Calculated properties

With DFT (r2SCAN), we obtain for dilute B replacing Si in CaF2-type nickel disilicide (remark: with a chemical potential of -0.1 eV for the replaced atom) an enthalpy of dissolution of the solute from its elemental form of 1.31 eV. With r2SCAN+rVV10, we obtain for Bi₂Mg (P4/nmm, #129) a density of states at the Fermi level with spin-orbit coupling of 0.40 per eV per atom. With r2SCAN+rVV10 with HSE06 band edges, we obtain for F replacing Se in GaAgTeSe (Cc, #9) a (-/+) level relative to the valence band maximum of 0.73 eV and a (-/+) level's depth below the conduction band minimum of 0.56 eV. Calculations on N replacing O in InGaZnO₄ (IGZO) (P2/m, #10) (atomically ordered alloy) with hybrid DFT (HSE06) (remark: shallow levels aren't counted) yield a lowest charge at which the defect is stable of -1 e. With r2SCAN+rVV10, we obtain for UHI₂ (R3m, #160) a calculated energy band gap of an isolated layer of 0.88 eV, a calculated monolayer direct band gap of 0.88 eV and a calculated single-layer band gap including spin-orbit interaction of 0.73 eV. With DFT (r2SCAN), we obtain for the (011) facet of Gd₅La₃O₁₂ (I2₁2₁2₁, #24) (top layer O, then GdO₂ and 2 La, from the bulk band edges) an E_vac − E_VBM of 4.53 eV. With r2SCAN with HSE06 band edges, we obtain for interstitial O in Ga₂Si₂O₇ (P2₁/c, #14) (defect formation energy minimized over growth conditions) (remark: further charges may be stable) a ΔH_f (E_F = E_VBM + E_g/2) of 3.29 eV. Calculations on Si replacing N in CaBa₂C₆O₆N₆ (R3̄, #148) with r2SCAN with HSE06 band edges yield a (2+/3+) level relative to the valence band maximum of 0.85 eV, a (2+/3+) level's depth below the conduction band minimum of 5.18 eV, a (+/2+) level relative to the valence band maximum of 2.11 eV, a (+/2+) level's depth below the conduction band minimum of 3.92 eV, a (0/+) level relative to the valence band maximum of 3.19 eV and a (0/+) level's depth below the conduction band minimum of 2.83 eV.